Computed values

DFT (r2SCAN) run on orthorhombic Ta-Nb-Bi compound TaNb12Bi3 (Pmmm) finished: average QTAIM atomic volume of Ta = 19.6 Å^3, average QTAIM atomic volume of Nb = 17.6 Å^3, average QTAIM atomic volume of Bi = 24.4 Å^3
r2SCAN+rVV10 run on monoclinic LuCl3 (lutetium chloride) (C2/m) finished: volume per atom = 28.2 A^3/atom
hybrid DFT (HSE06) run on CaPbCoF6 (P-31c) finished: maximum absolute local magnetic moment on Co (atomic-sphere integration) = 2.66 Bohr magnetons
DFT (r2SCAN) run on hexagonal Ca2PdCuSb2 (calcium palladium copper antimonide) (P-6m2) finished: imaginary part of the dielectric constant due to interband transitions at 0.5 eV = 13, imaginary part of the dielectric constant due to interband transitions at 0.75 eV = 11, imaginary part of the dielectric constant due to interband transitions at 1 eV = 5.9, imaginary part of the dielectric constant due to interband transitions at 1.25 eV = 4.4, imaginary part of the dielectric constant due to interband transitions at 1.5 eV = 9.6, imaginary part of the dielectric constant due to interband transitions at 2 eV = 12
DFT (r2SCAN) run on monoclinic SrBr2O6 (Cc) finished: effective mass mn* for electrons 2° away from [101] = 2.7 m_0, electron effective mass along the b axis = 7.6 m_0, effective mass mn* for electrons 3° away from [10−1] = 8.4 m_0
r2SCAN+rVV10 run on monoclinic TlCeNiSe3 (thallium cerium nickel selenide) (P21/m) finished: mean Bader charge on thallium atoms = 0.61 e, mean Bader charge on cerium atoms = 1.81 e, mean Bader charge on nickel atoms = 0.47 e, mean Bader charge on selenium atoms = -0.96 e
DFT (r2SCAN) run on tetragonal Ti2CN (P4/mmm) finished: maximum ρλ over the transport axes = 9.58 ×10⁻¹⁶ Ω m²
DFT (r2SCAN) run on orthorhombic YAg2F6 (yttrium silver fluoride) (Immm) finished: Ag 4d partial density of states at the Fermi level per eV per Ag atom = 0.67, Y 4d partial density of states at the Fermi level per eV per Y atom = 0.010, F 2p partial density of states at the Fermi level per eV per F atom = 0.088
DFT (r2SCAN) run on SrFeIrP2 (I-4m2) finished: N(EF) with SOC = 0.74 per eV per atom
DFT (r2SCAN) run on tetragonal LaOsSi3 (lanthanum osmium silicide) (I4mm) finished: absorption cross section per unit volume of a small sphere in water from 400 to 700 nm = 14 μm²/μm³, absorption cross section per unit volume of a small sphere in water from 700 to 1350 nm = 4.4 μm²/μm³
DFT (r2SCAN) run on tetragonal Zr2FeRu5B2 (zirconium iron ruthenium boride) (P4/mbm) finished: Zr 4d partial density of states at the Fermi level per eV per Zr atom = 0.24, Fe 3d partial density of states at the Fermi level per eV per Fe atom = 0.30, Ru 4d partial density of states at the Fermi level per eV per Ru atom = 0.58, B 2p partial density of states at the Fermi level per eV per B atom = 0.085
DFT (r2SCAN) run on tetragonal Sc-Mg-Ag compound Sc2MgAg (P4mm) finished: volume per atom = 21.4 A^3/atom